DFT results

InPa(BO3)2 (C2/c); r²SCAN shifted to the HSE06 gap; direct absorption edge (α = 1 μm⁻¹): 3.11 eV; theoretical absorption edge offset above E_g: 0.08 eV; direct absorption edge (α = 10 μm⁻¹): 3.50 eV; direct contribution to the absorption coefficient at 589 nm: 0.00 per μm; ideal solar cell efficiency for a 0.5 μm thick absorber with direct absorption only: 3.4 %
BaCoF5 (#12); r²SCAN+U shifted to the HSE06 gap; direct absorption edge (α = 1 μm⁻¹): 4.79 eV; theoretical absorption edge offset above E_g: 0.73 eV; direct absorption edge (α = 10 μm⁻¹): 5.00 eV; direct contribution to the absorption coefficient at 589 nm: 0.00 per μm; ideal solar cell efficiency for a 0.5 μm thick absorber with direct absorption only: 0.0 %
RaOs2F12 (P-1); r²SCAN+rVV10 shifted to the HSE06 gap; direct absorption edge (α = 1 μm⁻¹): 3.72 eV; theoretical absorption edge offset above E_g: 0.05 eV; direct absorption edge (α = 10 μm⁻¹): 6.20 eV; direct contribution to the absorption coefficient at 589 nm: 0.00 per μm; ideal solar cell efficiency for a 0.5 μm thick absorber with direct absorption only: 0.5 %
Ca3MnBr2Cl6 (#12); r²SCAN+U+rVV10 shifted to the HSE06 gap; direct absorption edge (α = 1 μm⁻¹): 6.06 eV; theoretical absorption edge offset above E_g: 0.74 eV; direct absorption edge (α = 10 μm⁻¹): 6.75 eV; direct contribution to the absorption coefficient at 589 nm: 0.00 per μm; ideal solar cell efficiency for a 0.5 μm thick absorber with direct absorption only: 0.0 %
β-K2SO4-type Rb2CoCl4; r²SCAN+U+rVV10 shifted to the HSE06 gap; direct absorption edge (α = 1 μm⁻¹): 4.64 eV; theoretical absorption edge offset above E_g: 0.09 eV; direct absorption edge (α = 10 μm⁻¹): 4.88 eV; direct contribution to the absorption coefficient at 589 nm: 0.00 per μm; ideal solar cell efficiency for a 0.5 μm thick absorber with direct absorption only: 0.0 %
Rb2LiSrCl5 (#36); r²SCAN+rVV10 shifted to the HSE06 gap; direct absorption edge (α = 1 μm⁻¹): 6.56 eV; theoretical absorption edge offset above E_g: 0.08 eV; direct absorption edge (α = 10 μm⁻¹): 7.53 eV; direct contribution to the absorption coefficient at 589 nm: 0.00 per μm; ideal solar cell efficiency for a 0.5 μm thick absorber with direct absorption only: 0.0 %
MgV2O2F6 (#1); r²SCAN+U shifted to the HSE06 gap; direct absorption edge (α = 1 μm⁻¹): 2.99 eV; theoretical absorption edge offset above E_g: 0.15 eV; direct absorption edge (α = 10 μm⁻¹): 3.83 eV; direct contribution to the absorption coefficient at 589 nm: 0.00 per μm; ideal solar cell efficiency for a 0.5 μm thick absorber with direct absorption only: 4.1 %
KLaP4O12 (P21); r²SCAN shifted to the HSE06 gap; direct absorption edge (α = 1 μm⁻¹): 7.47 eV; theoretical absorption edge offset above E_g: 0.06 eV; direct absorption edge (α = 10 μm⁻¹): 8.31 eV; direct contribution to the absorption coefficient at 589 nm: 0.00 per μm; ideal solar cell efficiency for a 0.5 μm thick absorber with direct absorption only: 0.0 %
LaH2I (#164); r²SCAN+rVV10 shifted to the HSE06 gap; direct absorption edge (α = 1 μm⁻¹): 3.43 eV; theoretical absorption edge offset above E_g: 0.52 eV; direct absorption edge (α = 10 μm⁻¹): 3.55 eV; direct contribution to the absorption coefficient at 589 nm: 0.00 per μm; ideal solar cell efficiency for a 0.5 μm thick absorber with direct absorption only: 1.3 %
LaAl2AmO6 (#44); r²SCAN shifted to the HSE06 gap; direct absorption edge (α = 1 μm⁻¹): 3.11 eV; theoretical absorption edge offset above E_g: 0.46 eV; direct absorption edge (α = 10 μm⁻¹): 3.17 eV; direct contribution to the absorption coefficient at 589 nm: 0.00 per μm; ideal solar cell efficiency for a 0.5 μm thick absorber with direct absorption only: 2.8 %
Y2GeS5 (#14); r²SCAN shifted to the HSE06 gap; direct absorption edge (α = 1 μm⁻¹): 3.12 eV; theoretical absorption edge offset above E_g: 0.26 eV; direct absorption edge (α = 10 μm⁻¹): 3.33 eV; direct contribution to the absorption coefficient at 589 nm: 0.00 per μm; ideal solar cell efficiency for a 0.5 μm thick absorber with direct absorption only: 3.1 %
NaLiGe2F6 (#15); r²SCAN shifted to the HSE06 gap; direct absorption edge (α = 1 μm⁻¹): 5.35 eV; theoretical absorption edge offset above E_g: 0.29 eV; direct absorption edge (α = 10 μm⁻¹): 5.46 eV; direct contribution to the absorption coefficient at 589 nm: 0.00 per μm; ideal solar cell efficiency for a 0.5 μm thick absorber with direct absorption only: 0.0 %
C18H26 (#2); r²SCAN+rVV10 shifted to the HSE06 gap; direct absorption edge (α = 1 μm⁻¹): 3.87 eV; theoretical absorption edge offset above E_g: 0.11 eV; direct absorption edge (α = 10 μm⁻¹): 5.10 eV; direct contribution to the absorption coefficient at 589 nm: 0.00 per μm; ideal solar cell efficiency for a 0.5 μm thick absorber with direct absorption only: 0.1 %
Rb2KHg2F7 (I4/mmm); r²SCAN shifted to the HSE06 gap; direct absorption edge (α = 1 μm⁻¹): 4.80 eV; theoretical absorption edge offset above E_g: 1.78 eV; direct absorption edge (α = 10 μm⁻¹): 5.17 eV; direct contribution to the absorption coefficient at 589 nm: 0.00 per μm; ideal solar cell efficiency for a 0.5 μm thick absorber with direct absorption only: 0.0 %
Cs2IBr (#166); r²SCAN+rVV10 shifted to the HSE06 gap; direct absorption edge (α = 1 μm⁻¹): 5.05 eV; theoretical absorption edge offset above E_g: 0.04 eV; direct absorption edge (α = 10 μm⁻¹): 5.59 eV; direct contribution to the absorption coefficient at 589 nm: 0.00 per μm; ideal solar cell efficiency for a 0.5 μm thick absorber with direct absorption only: 0.0 %
RbFe(CO3)2 (R-3); r²SCAN+U shifted to the HSE06 gap; direct absorption edge (α = 1 μm⁻¹): 3.63 eV; theoretical absorption edge offset above E_g: 0.10 eV; direct absorption edge (α = 10 μm⁻¹): 3.75 eV; direct contribution to the absorption coefficient at 589 nm: 0.00 per μm; ideal solar cell efficiency for a 0.5 μm thick absorber with direct absorption only: 0.7 %